{"formula": "bare a-HfO₂ surface", "case": "C atom (in CH3O; bonded to 3 H and O) of reacted MeOH (split into CH3O (on Hf) and H (on O)), coverage 0.84 × 10¹⁴ cm⁻²", "xc": "r2SCAN ΔSCF on r2SCAN+rVV10 geometries", "remark": "its lab check passed, but had no case like this; one small patch, and a learned potential made the glass; other products may be lower", "EB(C 1s) (adsorbate-free surface E_vac = 0, calibrated to one experimental line) [eV]": 291.06}